First-principles data

crystal, symmetry, case, theory, remark, result
Si22C22O33H66 supercell representing low-k OSG (SiCOH) with one terminal methyl per Si, -, "reaction Si-CH3 + H2S → Si-SH + CH4 of one molecule with one Si-CH3 bond, single site chosen for a low-energy transition state: bond length 1.84 Å, Si under attack with 3 O and 1 C neighbors, departing C with 3 H and 1 Si neighbors and angles to the bond of 111°, 111° and 112°", rev-vdW-DF2 on r2SCAN+rVV10 geometries, not checked against measurements; the glass is a bond-switching model, reactant complex energy with respect to the isolated molecule and the empty glass -0.45 eV
interstitial C at the coincidence interface of IrAl(110) with Ta-terminated WC-type TaN(0001), -, "one solute atom per 1.14 nm², matched at 9:16 surface cells, rotated by 5.9°, TaN strained by -0.4% and -4.2%", RPBE, "the same calculation in r2SCAN missed its lab check; an idealized interface, with no sites tried inside the TaN; the conductor would break within itself first", "free-surface minus interface segregation energy per solute atom (Rice-Wang, negative = embrittling), with the solute on the IrAl fracture surface 0.56 eV"
"Si(100)-(2×1), with one OH and one H on each dimer, and every OH on the same side of the row", -, "S atom (in a molecule with no bond to the surface; bonded to 3 O and C; accepting an H bond from O) of intact adsorbed MeSO3H, coverage 0.85 per nm²", r2SCAN ΔSCF on r2SCAN+rVV10 geometries, "its lab check passed, but had no case like this; the surface is metastable, as it has a lower form; at best metastable, as a reacted form is lower", "S 2p3/2 BE (vs. E_vac of the adsorbate-free surface, one-point calibration to experiment) 173.56 eV"
the reaction HCOOH* + Cl* → HCOO* + HCl* on Rh(100), -, -, optB88-vdW//rev-vdW-DF2, "the same calculation in rev-vdW-DF2 missed its lab check; freeing the products takes more than this barrier; probably too high; no saddle, and the path may rise further; a reactant or product has no intact minimum", energy of the highest point on the proposed path relative to the reactants adsorbed separately 0.94 eV
CH3CH(CH3)OH adsorbed on (111)-oriented iridium after prior adsorption of 1.9 C₅H₅ groups per nm², -, surface cell area 1.61 nm², optB88-vdW//rev-vdW-DF2, the same calculation in rev-vdW-DF2 missed its lab check on clean surfaces; the layer has a lower arrangement that the search missed, "adsorption energy, with more negative values meaning stronger binding -0.77 eV"
aqueous cleavage of the Si-O bond of Si(C(CH3)3)(OH)2-OSiH3 (a cluster model of a low-k film or a silane's monolayer) by acid hydrolysis with H3O⁺, -, "with 3 extra explicit water molecules and 1 M etchant, via an associative route", B3LYP-D4/C-PCM, "this method missed its lab check; probably too high, as the hydronium must stay beside the bond", Gibbs free energy increase at 25 °C between the two points that define the ωB97M-V barrier 116.3 kJ mol⁻¹
Si vacancy with added 3 H near the interface of SiO2 on 4H-SiC(11-20), -, "2.3 Å from interface 1, 4H-SiC side", HISS, one site in one model; the defect moves or rebonds away from this site; its rebonding leaves an atom further out short of a bond; not checked against measurements, energy released on binding 3 free H atoms at constant charge +1 9.21 eV; binding energy (positive if bound) relative to 3 free H atoms (Fermi level at the VBM of 4H-SiC) 8.03 eV; binding energy (positive if bound) relative to 3 free H atoms (Fermi level at mid-gap of 4H-SiC) 11.13 eV
theta-Al2O3, -, "defect pair of a missing Al atom and a Hf atom occupying an Al lattice site (V_Al–Hf_Al), charge +1, spin 3/2, on the Al site with 4 O at a mean 1.77 Å and the Al site with 4 O at a mean 1.77 Å, about Cs symmetry, nucleus: O with 3 Al at 1.77 to 1.97 Å, 3.81 Å from the atom with the most spin", r2SCAN on HSE06 geometries, the ground state is unsure, ¹⁷O quadrupolar coupling constant CQ 0.82 MHz; integrated spin magnetization in the atom's Voronoi volume 0.224 electrons
HfN, Fm-3m, "Sb migration by the vacancy mechanism, on Hf's site, paired with a vacancy of Hf", r²SCAN, -, Bader charge on Sb in the most stable configuration 0.91 e; magnetic moment of Sb in the lowest-energy state 0 μB; relaxation volume in the lowest-energy state 7.1 Å³; shortest Sb–N interatomic distance in the most stable configuration 2.11 Å
"β-Si3N4(0001) (6.0 OH/nm², 6.0 NH/nm²)", -, "Mg atom (bonded to 10 C, and to O of the surface) of intact adsorbed MgCp2, coverage 0.67 × 10¹⁴ cm⁻²", r2SCAN ΔSCF on r2SCAN+rVV10 geometries, "not checked against measurements; the surface is metastable, as it has a lower form", Mg 2p3/2 core-level shift vs. Mg bonded to 10 C in gas-phase magnesocene -0.25 eV; initial-state part of the Mg 2p3/2 shift (relative to Mg bonded to 10 C in gaseous MgCp2) 0.46 eV; final-state (screening) part of the Mg 2p3/2 shift (relative to Mg bonded to 10 C in gaseous MgCp2) -0.71 eV
HfZrO4, Pc, "N on O's site next to N on O's site, polar orthorhombic phase, Hf and Zr in alternate (001) planes, charge +1, spin 1/2, on the O site with 1 Hf and 2 Zr at a mean 2.11 Å and the O site with 1 Hf and 2 Zr at a mean 2.11 Å, about C1 symmetry, nucleus: Hf with 6 O at 2.04 to 2.25 Å and 1 N at 2.34 Å, 3.18 Å from the atom with the most spin", HSE06, -, integrated spin magnetization in the atom's Voronoi volume 0.036 electrons; s-orbital spin population in the atom's PAW sphere 0.002 electrons; integrated p spin density inside the atomic PAW sphere 0.003 electrons; atomic d spin population ρd (PAW sphere) 0.027 electrons
bare AlN (10-10) substrate, -, "C atom (in C2H8NSi; bonded to 3 H and N; one of 2 alike) of reacted SiH3(NMe2) (split into C2H8NSi (on Al and N) and H (on Al)), coverage 1.08 × 10¹⁴ cm⁻²", r2SCAN on r2SCAN+rVV10 geometries, other products may be lower, ground-state QTAIM charge of C 0.26 e; Bader charge of C with the core hole (hole charge included) -0.83 e; increase in the adsorbate's Bader electron population with the core hole (an overestimate of the charge transfer) 0.16
WSe2, -, "recoiling Se atom, 2H polytype, bonded to 3 W, 150-atom cell at 0 K, at r2SCAN+rVV10's lattice, kicked along [-0.11 -0.89 1 -0.55], 104° from pointing at a bonded neighbour, on a line that passes 1.2 Å from the Se atom 4.9 Å ahead, one trajectory after a recoil of 11.9 eV", r2SCAN molecular dynamics, "may be off, as a trajectory didn't conserve energy well", ΔE_pot at 694.47 fs (relative to the pristine crystal) 8.69 eV; ΔE_pot at 1039.47 fs (relative to the pristine crystal) 7.90 eV
Sn–N bond scission by HCl(aq) in the Sn(OH)3-NHSn(OH)3 cluster model of an oxidized Sn nitride surface, -, "3 extra explicit H2O, [preassociated etchant] = 1 M, via initial coordination of the entering group to the metal", ωB97M-V/C-PCM//B3LYP-D4, "this method missed its lab check; the metal has fewer neighbors than in many solids, so may react far more easily than its film; the metal may hold too few waters; ωB97M-V's barriers on metals are below measured ones; forms with a further bridge, which can be much lower, were left out", Gibbs free energy barrier at 25 °C (largest rise from the reactants or any preceding minimum) 72.1 kJ mol⁻¹; log10(k_Eyring/s⁻¹) per bond at 25 °C with 1 mol/L pre-associated etchant 0.2
cubic Y2O3, Ia-3, "defect pair of a N atom occupying an O lattice site and a Ge atom occupying an Y lattice site (N_O–Ge_Y), q = 0, 6-fold coordinated Y site, host Y–O bond lengths 2.25–2.33 Å", r²SCAN, -, "⟨q_Bader⟩ over 2 O atoms at 3.6 Å from the defect centre -1.47 e; Y Bader charge (one atom, 3.6 Å from the defect center) 2.20 e; O Bader charge (one atom, 3.7 Å from the defect center) -1.47 e; Y Bader charge (one atom, 3.8 Å from the defect center) 2.20 e; O Bader charge (one atom, 4.0 Å from the defect center) -1.47 e; Y Bader charge (one atom, 4.9 Å from the defect center) 2.20 e"
α-In2Se3-like monolayer Ga2Te3, -, "in a form with both metals fourfold, on the polar form's lattice", r2SCAN+rVV10, "not checked against measurements; the gap closes away from the polar form, so it's sensitive to the k-mesh; the polar form is unstable", energy difference ΔE with respect to the polar phase -110.07 meV per 5-atom cell